r2SCAN meta-GGA predicts that Cr₂GeC (space group #194) (remark: the magnetic order is undecided) has a net spin moment of 0.2 μ_B/atom.

r2SCAN meta-GGA gives ScNbTcIn (space group I-4m2) a cell volume per atom of 19 Å^3/atom.